Computed values

Calculations on an O atom (bonded to 4 Zn at 1.96 to 2.01 Å) in low-density amorphous InGaZnO4 (5.53 g/cm³) (pristine, quenched model 6) with r2SCAN with semicore states (remark: such values missed their lab check; a learned potential made the glass) yield a NQCC C_Q for ¹⁷O of 1.49 MHz.
Calculations on an O atom (bonded to 1 In and 3 Zn; 3.84 Å from the defect) at interstitial H (charge -1; as H on metal; nearest metals Zn at 1.7 Å, In at 1.8 Å, Zn at 2.6 Å, Ga at 3.2 Å and Zn at 3.2 Å) in non-crystalline In–Ga–Zn oxide with [In]:[Ga]:[Zn] = 1:1:4 with DFT (r2SCAN) (remark: such values missed their lab check; a learned potential made the glass; usually not the lowest form at this charge) yield a NQCC C_Q for ¹⁷O of 2.33 MHz and a ηQ of 0.61.
Calculations on an O atom (bonded to 1 In, 1 Ga and 1 Zn at 1.83 to 2.08 Å) in non-crystalline In–Ga–Zn oxide with [In]:[Ga]:[Zn] = 1:3:2 (pristine, quenched model 7) with r2SCAN with semicore states (remark: such values missed their lab check; a learned potential made the glass) yield a NQCC C_Q for ¹⁷O of 4.98 MHz.
With DFT (r2SCAN), we obtain for an O atom (bonded to 2 In and 1 Ga; 3.43 Å from the defect) at interstitial H (charge +1; as a hydroxyl; nearest metals Ga at 2.6 Å, In at 2.6 Å, Ga at 2.7 Å, In at 2.8 Å and In at 3.0 Å) in non-crystalline In–Ga–Zn oxide with [In]:[Ga]:[Zn] = 2:3:1 (remark: such values missed their lab check; a learned potential made the glass) a NQCC C_Q for ¹⁷O of 5.00 MHz and a ηQ of 0.18.
With DFT (r2SCAN), we obtain for an O atom (bonded to 2 In and 2 Zn; to 3 In and 1 Zn without the defect; 2.13 Å from the defect) at an O vacancy (charge +2; the missing O was bonded to 2 In and 2 Zn; nearest metals Zn at 2.1 Å, In at 2.3 Å, In at 2.5 Å, Zn at 3.0 Å and Zn at 3.1 Å) in amorphous oxide of In and Zn in the atomic ratio 1:1 (remark: such values missed their lab check; a learned potential made the glass) a NQCC C_Q for ¹⁷O of -2.24 MHz and a ηQ of 0.86.
With DFT (r2SCAN), we obtain for an O atom (bonded to 2 Ga and 1 Zn; 2.65 Å from the defect) at interstitial H (charge -1; as a hydroxyl; nearest metals Ga at 2.6 Å, In at 2.6 Å, Ga at 2.6 Å, In at 2.7 Å and Ga at 3.1 Å) in non-crystalline In–Ga–Zn oxide with [In]:[Ga]:[Zn] = 2:2:1 (remark: such values missed their lab check; a learned potential made the glass; it may ionize in a larger cell; metals trap two of the electrons, and in HSE06 such forms are almost never as stable as charge +1) a NQCC C_Q for ¹⁷O of 5.18 MHz and a ηQ of 0.59.
With HSE06 on r2SCAN geometries, we obtain for an O atom (bonded to 1 In, 1 Ga and 1 Zn; 2.70 Å from the defect) at an O vacancy holding one H (charge -1; as H on metal; the missing O was bonded to 2 In and 2 Ga; nearest metals Ga at 2.0 Å, In at 2.1 Å, In at 2.2 Å, Ga at 2.2 Å and In at 3.5 Å) in non-crystalline In–Ga–Zn oxide with [In]:[Ga]:[Zn] = 3:2:1 (remark: such values missed their lab check; a learned potential made the glass; metals trap two of the electrons, and in HSE06 such forms are almost never as stable as charge +1) a NQCC C_Q for ¹⁷O of 4.27 MHz.
Calculations on an O atom (bonded to 4 In; 3.32 Å from the defect) at an O vacancy holding one H (charge -1; as H on metal; the missing O was bonded to 2 In and 1 Ga; nearest metals In at 1.8 Å, In at 2.2 Å, Ga at 2.9 Å, Ga at 3.2 Å and Ga at 3.2 Å) in amorphous oxide of In and Ga in the atomic ratio 2:1 with LAK on r2SCAN geometries (remark: such values missed their lab check; a learned potential made the glass; it may ionize in a larger cell; metals trap two of the electrons, and in HSE06 such forms are almost never as stable as charge +1) yield a NQCC C_Q for ¹⁷O of -2.01 MHz.
With LAK on r2SCAN geometries, we obtain for an O atom (bonded to 2 Ga and 1 Zn at 1.86 to 2.00 Å) in amorphous oxide of Ga and Zn in the atomic ratio 2:1 (pristine, quenched model 1) (remark: such values missed their lab check; a learned potential made the glass) a NQCC C_Q for ¹⁷O of 3.07 MHz.
Calculations on an O atom (bonded to 2 In and 1 Ga; to 3 In and 1 Ga without the defect; 1.93 Å from the defect) at an O vacancy (charge +2; the missing O was bonded to 3 In and 1 Ga; nearest metals Ga at 1.9 Å, In at 2.3 Å, In at 2.5 Å, In at 2.5 Å and In at 3.4 Å) in amorphous oxide of In and Ga in the atomic ratio 3:1 with HSE06 on r2SCAN geometries (remark: such values missed their lab check; a learned potential made the glass; includes a lasting rearrangement of the glass) yield a NQCC C_Q for ¹⁷O of -4.24 MHz.
With DFT (r2SCAN), we obtain for an O atom (neighbours Ga at 1.83 Å (which has 3 O), Zn at 1.93 Å (4 O), Zn at 1.99 Å (5 O); 2.6 Å from the defect) at an O vacancy holding one H (charge -1; as H on metal; the missing O was bonded to 2 In and 1 Ga; nearest metals In at 1.9 Å, Ga at 2.1 Å, In at 2.3 Å, Zn at 2.7 Å and Zn at 3.2 Å) in amorphous In-Ga-Zn oxide (In:Ga:Zn = 2:1:1) (remark: such values missed their lab check; a learned potential made the glass; it may ionize in a larger cell; metals trap two of the electrons, and in HSE06 such forms are almost never as stable as charge +1; the sign means little, as η is near 1) a NQCC C_Q for ¹⁷O of 3.60 MHz and a ηQ of 0.95.
With LAK on r2SCAN geometries, we obtain for an O atom (bonded to 2 In, 1 Ga and 1 Zn; 3.82 Å from the defect) at interstitial H (charge -1; as a hydroxyl; nearest metals Zn at 2.6 Å, In at 2.7 Å, In at 2.7 Å, Zn at 2.9 Å and In at 2.9 Å) in non-crystalline In–Ga–Zn oxide with [In]:[Ga]:[Zn] = 2:1:2 (remark: such values missed their lab check; a learned potential made the glass; it may ionize in a larger cell; metals trap two of the electrons, and in HSE06 such forms are almost never as stable as charge +1) a NQCC C_Q for ¹⁷O of -1.55 MHz.